{"formula": "Se-substituted two-Si-backed N dangling bond in the interface region of Si4O5N2 on Si(001)", "case": "3.7 Å from interface 2 on the amorphous Si4O5N2 side", "xc": "HSE06 hybrid DFT", "remark": "one site in one model; not checked against measurements", "passivation reaction energy (negative if exothermic) exchanging atoms with trigonal Se and N2 molecules (Fermi level at mid-gap of Si) [eV]": -0.73}